Calculated properties

[r2SCAN with half a core hole] amorphous gallium zinc oxide with an atomic Ga:Zn ratio of 2:1, O atom (neighbours Ga at 1.84 Å (which has 4 O), Ga at 1.87 Å (4 O), Ga at 1.95 Å (5 O)), defect-free, quenched sample 4, 1 eV broadening, energy scale calibrated to ZnO's measured peak (remark: such values missed their lab check; a learned potential made the glass): oxygen K-edge XAS onset (0.25 Mb cross-section threshold) = 533.10 eV, O K-edge absorption centroid position in the 528–548 eV window = 539.48 eV, O K-edge XANES peak energy (peak 1 of 4) = 534.7 eV, hν at the 2nd of 4 O K-edge absorption maxima = 536.5 eV, O K-edge absorption peak energy (3rd of 4 peaks) = 539.8 eV, O K-edge XAS peak position (4th of 4 peaks) = 544.5 eV
[LAK with a full core hole on r2SCAN geometries] amorphous InGaZnO_x (In/Ga/Zn molar ratio 2/1/1), mean spectrum of 8 random O atoms, defect-free, quenched sample 6, 1 eV broadening, energy scale calibrated to ZnO's measured peak (remark: such values missed their lab check; a learned potential made the glass): oxygen K-edge XAS onset (0.25 Mb cross-section threshold) = 531.81 eV, O K-edge absorption centroid position in the 528–548 eV window = 538.46 eV, O K-edge XANES peak energy (peak 1 of 2) = 534.2 eV, hν at the 2nd of 2 O K-edge absorption maxima = 537.7 eV
[r2SCAN with half a core hole] amorphous In-Ga-Zn oxide (In:Ga:Zn = 3:2:1), O atom (neighbours Ga at 1.88 Å (which has 4 O), Ga at 2.01 Å (5 O), In at 2.13 Å (5 O), In at 2.45 Å (5 O); 3.39 Å from the defect) at an O vacancy (charge 0; the missing O was bonded to 1 In, 1 Ga and 2 Zn; nearest metals In at 1.7 Å, Zn at 1.9 Å, Zn at 2.2 Å, Ga at 2.6 Å and In at 3.6 Å), 1 eV broadening, energy scale calibrated to ZnO's measured peak (remark: such values missed their lab check; a learned potential made the glass; includes a lasting rearrangement of the glass): oxygen K-edge XAS onset (0.25 Mb cross-section threshold) = 532.34 eV, O K-edge absorption centroid position in the 528–548 eV window = 538.68 eV, O K-edge XANES peak energy (peak 1 of 4) = 534.1 eV, hν at the 2nd of 4 O K-edge absorption maxima = 535.7 eV, O K-edge absorption peak energy (3rd of 4 peaks) = 537.7 eV, O K-edge XAS peak position (4th of 4 peaks) = 546.4 eV
[LAK with a full core hole on r2SCAN geometries] amorphous gallium zinc oxide with an atomic Ga:Zn ratio of 1:1, O atom (neighbours Ga at 1.83 Å (which has 4 O), Ga at 1.87 Å (4 O), Zn at 2.07 Å (4 O)), defect-free, quenched sample 6, 1 eV broadening, energy scale calibrated to ZnO's measured peak (remark: such values missed their lab check; a learned potential made the glass): oxygen K-edge XAS onset (0.25 Mb cross-section threshold) = 532.66 eV, O K-edge absorption centroid position in the 528–548 eV window = 538.36 eV, energy of the absorption maximum in the single-peaked O K-edge spectrum = 535.1 eV
[LAK with a full core hole on r2SCAN geometries] amorphous In-Zn oxide (In:Zn = 1:2), O atom (neighbours Zn at 1.98 Å (which has 4 O), Zn at 2.03 Å (4 O), In at 2.20 Å (5 O), In at 2.24 Å (6 O)), defect-free, quenched sample 6, 1 eV broadening, energy scale calibrated to ZnO's measured peak (remark: such values missed their lab check; a learned potential made the glass): oxygen K-edge XAS onset (0.25 Mb cross-section threshold) = 531.72 eV, O K-edge absorption centroid position in the 528–548 eV window = 538.17 eV, O K-edge XANES peak energy (peak 1 of 2) = 533.6 eV, hν at the 2nd of 2 O K-edge absorption maxima = 546.5 eV
[LAK with a full core hole on r2SCAN geometries] amorphous In-Ga-Zn oxide (In:Ga:Zn = 2:1:3), O atom (neighbours Ga at 1.81 Å (which has 4 O), Zn at 2.01 Å (4 O), Zn at 2.09 Å (4 O), Zn at 2.13 Å (5 O)), defect-free, quenched sample 5, 1 eV broadening, energy scale calibrated to ZnO's measured peak (remark: such values missed their lab check; a learned potential made the glass): oxygen K-edge XAS onset (0.25 Mb cross-section threshold) = 532.06 eV, O K-edge absorption centroid position in the 528–548 eV window = 538.42 eV, O K-edge XANES peak energy (peak 1 of 3) = 534.3 eV, hν at the 2nd of 3 O K-edge absorption maxima = 536.0 eV, O K-edge absorption peak energy (3rd of 3 peaks) = 537.9 eV
[LAK with a full core hole on r2SCAN geometries] amorphous InGaZnO_x (In/Ga/Zn molar ratio 1/4/1), O atom (neighbours Ga at 1.85 Å (which has 4 O), Ga at 1.87 Å (4 O), In at 2.28 Å (6 O); 2.49 Å from the defect) at an O vacancy (charge 0; the missing O was bonded to 2 Ga and 1 Zn; nearest metals Ga at 1.6 Å, Zn at 1.7 Å, Ga at 2.2 Å, Ga at 2.6 Å and In at 3.3 Å), 1 eV broadening, energy scale calibrated to ZnO's measured peak (remark: such values missed their lab check; a learned potential made the glass): oxygen K-edge XAS onset (0.25 Mb cross-section threshold) = 531.89 eV, O K-edge absorption centroid position in the 528–548 eV window = 538.55 eV, O K-edge XANES peak energy (peak 1 of 3) = 534.0 eV, hν at the 2nd of 3 O K-edge absorption maxima = 539.5 eV, O K-edge absorption peak energy (3rd of 3 peaks) = 542.5 eV
[LAK with a full core hole on r2SCAN geometries] amorphous InGaZnO_x (In/Ga/Zn molar ratio 10/1/1), O atom (neighbours In at 2.01 Å (which has 6 O), In at 2.10 Å (6 O), In at 2.11 Å (6 O)), defect-free, quenched sample 7, 1 eV broadening, energy scale calibrated to ZnO's measured peak (remark: such values missed their lab check; a learned potential made the glass): oxygen K-edge XAS onset (0.25 Mb cross-section threshold) = 531.08 eV, O K-edge absorption centroid position in the 528–548 eV window = 538.72 eV, O K-edge XANES peak energy (peak 1 of 5) = 533.0 eV, hν at the 2nd of 5 O K-edge absorption maxima = 536.4 eV, O K-edge absorption peak energy (3rd of 5 peaks) = 539.3 eV, O K-edge XAS peak position (4th of 5 peaks) = 542.8 eV
[r2SCAN with a full core hole] low-density amorphous InGaZnO4 (4.75 g/cm³), O atom (neighbours Ga at 1.82 Å (which has 4 O), Ga at 1.85 Å (4 O), In at 2.15 Å (5 O); 3.75 Å from the defect) at an O vacancy (charge +2; the missing O was bonded to 1 In, 1 Ga and 2 Zn; nearest metals Zn at 1.9 Å, Ga at 2.2 Å, In at 2.6 Å, Zn at 2.7 Å and Zn at 3.0 Å), 1 eV broadening, energy scale calibrated to ZnO's measured peak (remark: such values missed their lab check; a learned potential made the glass; includes a lasting rearrangement of the glass): oxygen K-edge XAS onset (0.25 Mb cross-section threshold) = 532.21 eV, O K-edge absorption centroid position in the 528–548 eV window = 539.01 eV, O K-edge XANES peak energy (peak 1 of 5) = 535.3 eV, hν at the 2nd of 5 O K-edge absorption maxima = 537.0 eV, O K-edge absorption peak energy (3rd of 5 peaks) = 543.0 eV, O K-edge XAS peak position (4th of 5 peaks) = 545.3 eV
[LAK with a full core hole on r2SCAN geometries] amorphous indium gallium oxide with an atomic In:Ga ratio of 2:1, O atom (neighbours Ga at 1.82 Å (which has 4 O), In at 2.07 Å (6 O), In at 2.19 Å (5 O)), defect-free, quenched sample 4, rearranged to a lower form, 1 eV broadening, energy scale calibrated to ZnO's measured peak (remark: such values missed their lab check; a learned potential made the glass): oxygen K-edge XAS onset (0.25 Mb cross-section threshold) = 532.05 eV, O K-edge absorption centroid position in the 528–548 eV window = 538.46 eV, O K-edge XANES peak energy (peak 1 of 4) = 533.5 eV, hν at the 2nd of 4 O K-edge absorption maxima = 536.0 eV, O K-edge absorption peak energy (3rd of 4 peaks) = 538.7 eV, O K-edge XAS peak position (4th of 4 peaks) = 543.9 eV
[r2SCAN with half a core hole] amorphous gallium zinc oxide with an atomic Ga:Zn ratio of 1:2, mean spectrum of 8 random O atoms, defect-free, quenched sample 4, 1 eV broadening, energy scale calibrated to ZnO's measured peak (remark: such values missed their lab check; a learned potential made the glass): oxygen K-edge XAS onset (0.25 Mb cross-section threshold) = 532.22 eV, O K-edge absorption centroid position in the 528–548 eV window = 539.08 eV, energy of the absorption maximum in the single-peaked O K-edge spectrum = 536.2 eV
[r2SCAN with half a core hole] amorphous InGaZnO_x (In/Ga/Zn molar ratio 3/1/1), O atom (neighbours In at 2.05 Å (which has 6 O), In at 2.05 Å (6 O), In at 2.11 Å (6 O)), defect-free, quenched sample 7, 1 eV broadening, energy scale calibrated to ZnO's measured peak (remark: such values missed their lab check; a learned potential made the glass): oxygen K-edge XAS onset (0.25 Mb cross-section threshold) = 531.19 eV, O K-edge absorption centroid position in the 528–548 eV window = 538.47 eV, O K-edge XANES peak energy (peak 1 of 2) = 533.0 eV, hν at the 2nd of 2 O K-edge absorption maxima = 538.0 eV
[r2SCAN with half a core hole] amorphous indium gallium oxide with an atomic In:Ga ratio of 1:2, O atom (neighbours Ga at 1.83 Å (which has 4 O), Ga at 1.86 Å (4 O), Ga at 1.94 Å (3 O); 3.0 Å from the defect) at an O vacancy (charge 0; the missing O was bonded to 1 In and 2 Ga; nearest metals Ga at 1.6 Å, Ga at 1.7 Å, In at 2.2 Å, In at 3.3 Å and Ga at 3.5 Å), 1 eV broadening, energy scale calibrated to ZnO's measured peak (remark: such values missed their lab check; a learned potential made the glass): oxygen K-edge XAS onset (0.25 Mb cross-section threshold) = 532.71 eV, O K-edge absorption centroid position in the 528–548 eV window = 539.49 eV, O K-edge XANES peak energy (peak 1 of 3) = 537.1 eV, hν at the 2nd of 3 O K-edge absorption maxima = 539.5 eV, O K-edge absorption peak energy (3rd of 3 peaks) = 543.5 eV
[LAK with a full core hole on r2SCAN geometries] amorphous In-Zn oxide (In:Zn = 2:1), O atom (neighbours In at 2.03 Å (which has 4 O), In at 2.05 Å (4 O), In at 2.17 Å (6 O); 2.59 Å from the defect) at an O vacancy (charge +2; the missing O was bonded to 4 In; nearest metals In at 2.4 Å, In at 2.5 Å, In at 2.5 Å, In at 2.7 Å and Zn at 3.5 Å), 1 eV broadening, energy scale calibrated to ZnO's measured peak (remark: such values missed their lab check; a learned potential made the glass): oxygen K-edge XAS onset (0.25 Mb cross-section threshold) = 530.86 eV, O K-edge absorption centroid position in the 528–548 eV window = 538.22 eV, O K-edge XANES peak energy (peak 1 of 4) = 532.5 eV, hν at the 2nd of 4 O K-edge absorption maxima = 535.3 eV, O K-edge absorption peak energy (3rd of 4 peaks) = 539.6 eV, O K-edge XAS peak position (4th of 4 peaks) = 546.3 eV
[r2SCAN with half a core hole] amorphous gallium zinc oxide with an atomic Ga:Zn ratio of 1:5, O atom (neighbours Zn at 1.91 Å (which has 4 O), Zn at 1.93 Å (4 O), Zn at 1.95 Å (4 O)), defect-free, quenched sample 7, 1 eV broadening, energy scale calibrated to ZnO's measured peak (remark: such values missed their lab check; a learned potential made the glass): oxygen K-edge XAS onset (0.25 Mb cross-section threshold) = 531.22 eV, O K-edge absorption centroid position in the 528–548 eV window = 538.50 eV, O K-edge XANES peak energy (peak 1 of 4) = 534.5 eV, hν at the 2nd of 4 O K-edge absorption maxima = 537.1 eV, O K-edge absorption peak energy (3rd of 4 peaks) = 539.4 eV, O K-edge XAS peak position (4th of 4 peaks) = 545.0 eV
[LAK with a full core hole on r2SCAN geometries] amorphous InGaZnO_x (In/Ga/Zn molar ratio 2/1/2), O atom (of a hydroxyl; neighbours Zn at 1.96 Å (which has 4 O), Zn at 2.01 Å (4 O), In at 2.28 Å (6 O); H at 0.981 Å; 0.98 Å from the defect) at interstitial H (charge +1; as a hydroxyl; nearest metals Zn at 2.5 Å, Zn at 2.5 Å, Ga at 2.5 Å, In at 2.7 Å and In at 3.2 Å), 1 eV broadening, energy scale calibrated to ZnO's measured peak (remark: such values missed their lab check; a learned potential made the glass): oxygen K-edge XAS onset (0.25 Mb cross-section threshold) = 533.89 eV, O K-edge absorption centroid position in the 528–548 eV window = 539.35 eV, energy of the absorption maximum in the single-peaked O K-edge spectrum = 536.7 eV